Simulation summary

At the GGA-PBE level, ScGa3O6 (P-3m1, no. 164) shows a density ρ of 5.268 g/cc, a mean nearest-neighbour distance of 1.983 Å, a unit-cell parameter a of 3.256 Å, a lattice constant c of 12.02 Å and an avg. 1NN shell distance (Ga site) of 1.999 Å.
According to GGA-PBE, Sc4YAlN6 (C2/m, no. 12) has a density ρ of 4.520 g/cc, a mean nearest-neighbour distance of 2.216 Å, a unit-cell parameter a of 16.62 Å, a cell parameter along the b axis of 3.196 Å, a lattice constant c of 5.558 Å and a conventional unit-cell parameter β of 109.1 °.